{"formula": "antipolar orthorhombic (Pbca) ZrO2 with Y on 3.12% of the cation sites and Nb on 3.12% of the cation sites", "case": "stress-free, one quasi-random Zr30YNbO64 cell", "xc": "r2SCAN+rVV10", "volume per cation site [Å³]": 33.70}
{"formula": "polar Pca2₁ phase of ZrO2 with 6.25 cat.% Sc and compensating vacancies on 1.56% of O sites", "case": "biaxially strained (+3%) (001) film, single Zr30Sc2O63 SQS, coherent polarization reversal by exchange of the polar and nonpolar spacer layers", "xc": "r2SCAN+rVV10", "volume per cation site (at the transition state) [Å³]": 35.56, "theoretical band gap (at the transition state) [eV]": 3.91}
{"formula": "La-doped polar orthorhombic (Pca2_1) HfO2 with La on 6.25% of cation sites, compensating vacancies on 1.56% and uncompensated vacancies on 3.12% of the O sites", "case": "stress-free, Hf30La2O61 SQS supercell, one configuration", "xc": "r2SCAN+rVV10", "volume per cation site [Å³]": 33.54, "mean polar displacement of the anions from their fluorite sites [Å]": 0.279}
{"formula": "AlN (wurtzite), Hf content 6.25% of cation sites, compensating cation vacancies 2.08% of cation sites", "case": "(0001)-oriented film at +3% biaxial strain, single Al44Hf3N48 special quasirandom structure", "xc": "r2SCAN+rVV10", "volume per cation site [Å³]": 22.09, "c/a ratio": 1.510, "mean internal parameter u": 0.3955, "mean in-plane stress (positive if tensile) [GPa]": 11.4}
{"formula": "ZrO2 (Pca2₁)", "case": "(111) film, ε_xx = ε_yy = +2%", "xc": "r2SCAN+rVV10", "volume per cation site [Å³]": 34.68, "mean polar displacement of the anions from their fluorite sites [Å]": 0.264, "mean in-plane stress (positive if tensile) [GPa]": 6.3}
{"formula": "polar orthorhombic (Pca21) ZrO2 with Sr on 3.12% of the cation sites and compensating vacancies on 1.56% of the O sites", "case": "(111) film at -2% biaxial strain, one quasi-random Zr31SrO63 cell, uniform polarization reversal through the tetragonal structure", "xc": "r2SCAN+rVV10", "volume per cation site (at the transition state) [Å³]": 33.67, "theoretical band gap (at the transition state) [eV]": 4.00}
{"formula": "zinc blende AlN with Ga on 50% of the cation sites", "case": "stress-free, one quasi-random Al24Ga24N48 cell", "xc": "r2SCAN+rVV10", "volume per cation site [Å³]": 21.69}
{"formula": "layered hexagonal (held flat) GaN with O on 12.5% of anion sites and compensating vacancies on 4.17% of cation sites", "case": "Ga46N42O6 supercell, zero stress", "xc": "r2SCAN+rVV10", "volume per cation site [Å³]": 21.98, "c/a ratio": 1.407}
{"formula": "tetragonal (P42/nmc) ZrO2 with Ga on 6.25% of the cation sites and compensating vacancies on 1.56% of the O sites", "case": "clamped to the polar phase's (111) plane at +2% biaxial strain, in its own lowest orientation, one quasi-random Zr30Ga2O63 cell", "xc": "r2SCAN+rVV10", "remark": "the tetragonal cell is distorted, and is tetragonal only on average", "volume per cation site [Å³]": 34.09, "mean in-plane stress (positive if tensile) [GPa]": 3.4}
{"formula": "zinc-blende-type GaN alloyed with Zn and Nb at cation fractions of 33.3% and 16.7%, respectively", "case": "stress-free, Ga24Zn16Nb8N48 SQS supercell, one configuration", "xc": "r2SCAN+rVV10", "volume per cation site [Å³]": 23.98}
{"formula": "polar orthorhombic (Pca21) HfO2 with Al on 3.12% of the cation sites and F on 1.56% of the anion sites", "case": "stress-free, one quasi-random Hf31AlO63F cell, uniform polarization reversal with oxygen crossing the cation planes, through Pbcm", "xc": "r2SCAN+rVV10", "volume per cation site (at the transition state) [Å³]": 32.17, "theoretical band gap (at the transition state) [eV]": 4.87}
{"formula": "polar orthorhombic (Pca21) ZrO2 with Gd on 6.25% of the cation sites and Ta on 6.25% of the cation sites", "case": "unstressed, a single quasi-random Zr28Gd2Ta2O64 supercell, uniform P reversal in which polar and spacer layers trade places", "xc": "r2SCAN+rVV10", "remark": "4f levels left out", "volume per cation site (at the transition state) [Å³]": 34.25, "theoretical band gap (at the transition state) [eV]": 4.29}